Simulation summary

crystal, space group, case, functional, remark, "initial-state Ge 2p core-level binding energy shift relative to the pristine crystal, averaged over 2 atoms at 4.4 Å from the defect center (lower value of 2 inequivalent site types at that distance) [eV]", "mean Ge 2p BE shift vs. defect-free bulk in the initial-state approximation (2 atoms 4.4 Å from the defect centre, higher-valued of 2 groups at this distance) [eV]", "mean initial-state Ge 2p binding energy shift of 2 atoms at 4.6 Å from the defect centre, relative to the pristine crystal [eV]", "mean initial-state Ge 2p binding energy shift of 2 atoms at 4.7 Å from the defect centre, relative to the pristine crystal [eV]"
diamond-cubic Ge, Fd-3m, "N on Ge's site next to Sn on Ge's site, at the measured lattice, charge -1", DFT (r2SCAN), such values missed their lab check; one k-point can split like atoms by about 0.3 eV, -0.47, -0.13, -0.24, -0.29